DFT results

[HSE06] YAl₃N₄ in Cm, #8, strontium-on-yttrium substitution (SrY), chemically ordered alloy: minimum Sr–N interatomic distance in charge state +3 = 2.22 Å, off-centre displacement of the Sr atom at charge +3 = 0.30 Å, minimum Sr–N interatomic distance in charge state +1 = 2.24 Å, off-centre displacement of the Sr atom at charge +1 = 0.20 Å, minimum Sr–N interatomic distance in charge state 0 = 2.25 Å, off-centre displacement of the Sr atom at charge 0 = 0.18 Å